Calculated properties

## bare (111)-oriented copper surface, B atom (in BH2; bonded to 2 H, and to 3 Cu of the surface) of the adsorbed product of the step BH3 → BH2* + H*, surface coverage 1.14 nm⁻²
PBEsol ΔSCF on r2SCAN+rVV10 geometries results
remark: its lab check passed, but had no case like this; the product may have lower forms
B 1s core-level binding energy relative to EF (calibrated against one experimental peak): 188.31 eV